Calculated properties

We ran r2SCAN-D4/SMD//B3LYP-D4 on the aq. reaction producing NH$_3$ + TiF$_4$ from HF + TiF$_3$(NH$_2$) (undissociated molecules at 1 mol/L in pure water, no explicit solvent) (remark: checked against only a few measurements; the continuum hydrates HF too weakly) and found that its ΔG of reaction (25 °C) is -86.6 kJ/mol.
We ran PBEsol ΔSCF on r2SCAN geometries on a pair made of substitutional Al and a F interstitial defect in diamond cubic Si (charge 0, atom: Al with 1 F at 1.79 Å and 3 Si at 2.39 Å, part of the defect) (remark: such values missed their lab check, which had only other elements; one k-point can split like atoms by about 0.3 eV) and found that its Al 2p BE shift referenced to the aluminum-on-silicon defect with charge -1 is 1.20 eV.
When the reaction RhCp(CO)2* + H* → Rh(CO)2* + CpH* on Rh(111) precovered with 12.7 H per nm² (1.57 nm² cell) is calculated with RPBE//rev-vdW-DF2 (remark: the barrier may be too high, as the path starts above the reactants' lowest state; the clean surface's value is doubtful; no saddle was found on the path; the clean surface's cell may differ in width), the gas-referenced peak energy of the proposed pathway relative to that on the bare surface is 1.99 eV.
We ran RPBE-D3//r2SCAN+rVV10 on HCl adsorbed on bare bixbyite Y2O3(111) (coverage 0.52 per nm², intact) (remark: not checked against measurements; at best metastable, as a reacted form is lower in r2SCAN+rVV10) and found that its E$_{ad}$ (negative values indicate attraction to the surface) is -0.30 eV.
We ran ωB97M(2)//PBE0-D3(BJ) on the gas-phase reaction Ga(SiCl3)Cl2 → GaCl2 + SiCl3 (remark: not checked against measurements) and found that its enthalpy of bond dissociation at 298 K is 281.8 kJ/mol.
We ran rev-vdW-DF2//r2SCAN+rVV10 on the reaction HfCl4 → HfCl3* + Cl* at a full inhibitor layer of benzaldehyde (bound by benzaldehyde → C7H5O* + ½ H2; 2.5 per nm²) on bare ruthenium(0001) (1.57 nm² cell) (remark: not checked against measurements; the inhibitors move aside, over an unknown barrier) and found that its transition-state level, with the zero of energy at the separated reactants is 0.19 eV, its activation energy E$_a$ referenced to the adsorbed state is 1.21 eV, its transition-state energy difference between the inhibited and uninhibited surfaces (inhibited − uninhibited, each at its best site) is 2.51 eV and its energy of the adsorbed products relative to the separated reactants is -0.63 eV.
When B on the Si site in beta-Si$_3$N$_4$ (charge -1, Cs symmetry, local vibrational mode: the highest of 3, mostly of atoms other than the defect's B, in a phonon gap) is calculated with RPBE at r2SCAN's lattice (remark: its lab check passed, but had no case like this), the harmonic frequency ω is 821 cm^-1.
When the reaction Ni(Me-amd)2(g) + H2(g) → Ni(s) + 2 HMe-amd(g) (HMe-amd: N,N'-dimethylacetamidine, Me-amd: N,N'-dimethylacetamidinate) is calculated with optB88-vdW//rev-vdW-DF2 (remark: this method missed its lab check, putting depositions too far uphill), the reaction energy (electronic) is -1.23 eV, the Gibbs free energy change at 200 °C for gaseous reactants and products each at 1 bar is -1.15 eV, the Gibbs free energy change at 300 °C for gaseous reactants and products each at 1 bar is -1.18 eV and the Gibbs free energy change at 400 °C for gaseous reactants and products each at 1 bar is -1.20 eV.
When a pair made of an O antisite on the N site and a N monovacancy in sinoite (Si$_2$N$_2$O) (charge +1, spin 1/2, about C1 symmetry, nucleus: Si with 1 O at 1.62 Å and 3 N at 1.71 to 1.73 Å, 3.0 Å from the atom with the most spin) is calculated with PBEsol on HSE06 geometries (remark: this charge is never the stable one), the spin-up minus spin-down electron count in the atom's Voronoi cell is 0.007 electrons.
We ran DFT-r2SCAN on an O atom (neighbours Ga at 1.81 Å (which has 3 O), Ga at 1.83 Å (4 O), In at 2.18 Å (6 O); 3.02 Å from the defect) at an O vacancy (charge +1; the missing O was bonded to 1 Ga and 3 Zn; nearest metals Ga at 1.8 Å, Zn at 1.9 Å, Zn at 2.4 Å, Zn at 2.4 Å and Zn at 3.3 Å) in amorphous In-Ga-Zn oxide (In:Ga:Zn = 2:1:3) (remark: not checked against measurements; a learned potential made the glass; it may ionize in a larger cell; this form is never the stable one in HSE06) and found that its ¹⁷O isotropic hyperfine coupling constant is -19.8 MHz, its ¹⁷O hyperfine coupling A$_{xx}$ (smallest-magnitude principal value) is -9.9 MHz, its intermediate-magnitude principal value of the ¹⁷O hyperfine tensor is -10.2 MHz and its oxygen-17 principal hyperfine parameter A of largest magnitude is -39.4 MHz.
When an O atom (bonded to 1 H at 0.98 Å and 1 Si at 1.61 Å with an angle of 109°; bonded to the added H; 1.3 Å into the amorphous SiO2 from the interface) at interstitial H (charge -1; 0.6 Å into the amorphous SiO2 from the interface) in a stack of SiO$_2$ film on (1$\bar{1}$00)-oriented 4H-SiC is calculated with HSE06 ΔSCF (remark: atoms' shifts narrowly missed their lab check; one small model of the interface; the H stays a proton, with its electrons on the stack's own atoms), the XPS binding-energy shift of O 1s from the same atom's defect-free value is -1.18 eV.
When the gas-phase protolysis Cu(acac)2 + HCl → Cu(acac)Cl + Hacac (Hacac: acetylacetone (enol), acac: acetylacetonate) is calculated with r2SCAN-D4//ωB97X-D3(BJ) (remark: the same calculation in ωB97M-V missed its lab check on transition metals' reaction enthalpies), the 298 K reaction enthalpy is 14.2 kJ/mol.